{"compound": "LiBeAs", "space_group": "P4/nmm", "method": "derived from r²SCAN and from AFQMC on cohesion (with the RPA's size correction)", "cohesive energy by AFQMC per volume [eV/Å³]": 0.228}
{"compound": "LiAlGeS4", "space_group": "I-4", "method": "derived from r²SCAN and from AFQMC on cohesion (with the RPA's size correction)", "cohesive energy by AFQMC per volume [eV/Å³]": 0.1862}
{"compound": "stannite Cu2ZnSiTe4", "space_group": "I-42m", "method": "derived from r²SCAN and from AFQMC on cohesion (with the RPA's size correction)", "cohesive energy by AFQMC per volume [eV/Å³]": 0.1177}
{"compound": "Li2BaTe2", "space_group": "I4/mmm", "method": "derived from r²SCAN and from AFQMC on cohesion (with the RPA's size correction)", "cohesive energy by AFQMC per volume [eV/Å³]": 0.1225}
{"compound": "AlSiSe", "space_group": "R-3m", "method": "derived from r²SCAN and from AFQMC on cohesion (with the RPA's size correction)", "cohesive energy by AFQMC per volume [eV/Å³]": 0.1768}
{"compound": "Al2CS", "space_group": "I-42d", "method": "derived from r²SCAN and from AFQMC on cohesion (with the RPA's size correction)", "cohesive energy by AFQMC per volume [eV/Å³]": 0.3408}